Simulation summary

Task: estimate the PBEsol result for a HfN3Zr2(001) slab (space group Immm) (slab thickness = 9.6 Å).
Answer: avg. NN distance rNN 2.190 Å, slab thickness between the outermost nuclei 7.821 Å and min. internuclear distance 2.147 Å

Task: estimate the LDA result for HfN8Ti6Zr (space group Amm2) (remark: doubtful: it includes the strain energy of another functional's geometry).
Answer: alloy formation enthalpy from the Cmmm parent compounds ZrTi3N4 and HfTi3N4 -0.152 meV/atom

Q: What does optB88-vdW give for the (11-20) surface of Al2GaP2As (space group P3m1) (5.9 Å film)?
A: The calculated band gap Eg is 0.55 eV.

Q: What does r²SCAN+D3(BJ) give for the (11-20) surface of Cd3Zn2S3Se2 (space group R3m) (8.1 Å film)?
A: The electron affinity is 3.98 eV.

Q: What does r2SCAN give for NiRuSiSn (space group Pmn2_1)?
A: The formation energy per atom is -0.33 eV/atom.

Task: estimate the PET-OMAD-S (machine-learned potential) result for AuInSn (space group P3m1).
Answer: average volume per atom 23.3 Å^3/atom

Task: estimate the PET-OMAD-S (machine-learned potential) result for ordered Zr0.5Ti0.5Si (space group P2_1/m).
Answer: lowest optical-branch frequency at the BZ center (negative for an imaginary mode) 159.6 cm⁻¹

Q: What does vdW-DF-cx give for Al3AsN2 (space group P3m1)?
A: The calculated band gap Eg is 0.00 eV.